Simulation summary

PET-OMAD-S (machine-learned potential) predicts that BeCaBaN2 (Cmcm) has a ΔE_f of -0.82 eV per atom.

AM05 gives Sr4O3 (P-43m) a ΔE_f of -2.33 eV per atom.